DFT results

Formula & System & Method & Remark & Result \\
\hline
cleavage of the Si–Si bond in the Si cluster model Si(OH)₃-SiH(SiH₃)₂ by aqueous OH⁻ & 3 additional explicit H₂O, etchant at 1 mol L⁻¹, associative reaction path & PBE0-D3(BJ)/SMD//B3LYP-D4 & this method missed its lab check & Gibbs energy of the reactant complex relative to the separated reactants (25 °C) -20.5 kJ/mol; Gibbs energy of the first transition state relative to the separated reactants (Si-O forms and H transfer, 25 °C) 40.0 kJ/mol; Gibbs energy of the first intermediate relative to the separated reactants (adduct, 25 °C) 14.4 kJ/mol; Gibbs energy of the second intermediate relative to the separated reactants (with the bond broken and a new group on the center, 25 °C) -38.8 kJ/mol; Gibbs energy of the third transition state relative to the separated reactants (H transfer, 25 °C) -28.5 kJ/mol; Gibbs energy of the product complex relative to the separated reactants (25 °C) -89.9 kJ/mol \\
a-In-Zn-O (cation ratio In:Zn = 2:1) & In atom (with a share of the trapped electrons; neighbours O at 2.10, 2.15 and 2.17 Å; nearest metal In at 2.78 Å; 1.88 Å from the defect) at an O vacancy holding one H (charge -1; as H on metal; the missing O was bonded to 3 In; nearest metals In at 1.7 Å, In at 1.9 Å, In at 2.2 Å, In at 3.3 Å and In at 3.7 Å) & r²SCAN & such values missed their lab check, which had only other elements; a learned potential made the glass; it may ionize in a larger cell; metals trap two of the electrons, and in HSE06 such forms are almost never as stable as charge +1 & quadrupole coupling C_Q of ¹¹⁵In -294 MHz; field-gradient asymmetry η 0.41 \\
gaseous CH2CCHCHCHCCH & - & PBE0-D3(BJ) & - & shortest C-H distance 1.060 Å; longest C-H distance 1.09 Å; shortest C-C distance 1.200 Å; longest C-C distance 1.44 Å \\
the gas-phase oxidative addition Rh(C2H4)2(acac) + PH3 → RhH(C2H4)2(acac)(PH2) & acac: acetylacetonate & PBE0-D3(BJ)//ωB97X-D3(BJ) & the same calculation in ωB97M-V missed its lab check on activation energies & activation enthalpy at 298 K (from separated reactants, singlet path) 46.6 kJ/mol \\